An H atom (neighbours Zn at 1.66 Å (which has 4 O), In at 1.87 Å (4 O); nearest O at 2.50 and 2.51 Å) at interstitial H (charge -1; as H on metal; nearest metals Zn at 1.7 Å, In at 1.9 Å, Zn at 3.0 Å, Ga at 3.3 Å and Ga at 3.5 Å) in a-InGaZnO₄ (low density, 5.53 g/cc) was studied in LAK on r2SCAN geometries (remark: such values missed their lab check, which had only other elements; a learned potential made the glass; usually not the lowest form at this charge), where its ²H C_Q equals 0.066 MHz and its quadrupole asymmetry parameter η equals 0.36.